DFT results

Mg2RhCu3(0001) surface in R-3m, No. 166 | DFT (r2SCAN) | r2SCAN E_ads(CH4, molecular): -0.10 eV
Li2Mg2SbAs in I-42d, interstitial H | the study of a defect (r2SCAN+rVV10, against HSE06's band edges) | defect formation energy at mid-gap under the most favorable growth conditions: 1.94 eV
CaSn2Ru(SO4)6 in R3 | HSEsol | formation energy per atom: -1.59 eV atom⁻¹
MoB4(10-11) surface in R-3m, No. 166 | r2SCAN+rVV10 | surface energy: 2.74 J/m^2
Mg2Sn3Se7S in P2_13, No. 198 | hybrid DFT (HSE06) | calculated direct gap E_g^dir: 1.54 eV
BaMg5Ge3 in Pnma, No. 62 | DFT (r2SCAN) | volumetric mass density: 3.86 g cm⁻³ | decomposition energy ΔE_d (compound minus competing phases): 5 meV atom⁻¹ | E_coh: 2.92 eV atom⁻¹
La4SnBiON in Pmn2_1, No. 31 | DFT (r2SCAN) | formation energy per atom: -1.71 eV atom⁻¹
ThPt12 in I4/mmm, No. 139 | r2SCAN, harmonic | minimum optical phonon frequency at q = 0 (r2SCAN, imaginary given as negative): -20 cm-1 | r2SCAN maximum zone-center phonon frequency without the nonanalytic correction: 233 cm-1 | lowest wavenumber of the cell-doubling phonons calculated with r2SCAN (negative if imaginary): -8 cm-1 | r2SCAN imaginary soft-mode frequency (most negative value, 0 if none): -20 cm-1 | r²SCAN maximum phonon frequency ω_max: 250 cm-1
GeSi7 in P6_3mc, No. 186 | the study of doping limits (r2SCAN, against HSE06's band edges) | p-type Fermi-level pinning energy above the valence-band maximum: -1.49 eV | E_C − E_F at the n-type doping limit: -1.22 eV
LiSi2P3(110) surface in Cmc2_1, No. 36 | DFT (r2SCAN) | surface energy: 0.67 J/m^2
Sc3AsS3 in I4_132, No. 214 | hybrid DFT (HSE06) | calculated direct gap E_g^dir: 0.81 eV | calculated electronic band gap E_g with SOC included: 0.74 eV
Li9Ti20N30 in C2, No. 5 | DFT (r2SCAN) | bulk elastic modulus: 191 GPa
Ca8Ga2As2Se7 in P-3m1 | r2SCAN+rVV10 | formation energy per atom: -1.92 eV atom⁻¹
NaLa5Si12O2N20 in P4, No. 75 | r2SCAN+U, at the ground state's structure | estimated energy separation from the Ce³⁺ 5d state to the conduction band minimum: 0.83 eV
Ac2NTe in P4/nmm, No. 129 | DFT (PBEsol) | bulk elastic modulus: 59 GPa
BaCa7Te8F48(001) surface in I4mm, No. 107 | DFT (r2SCAN) | surface energy: 0.17 J/m^2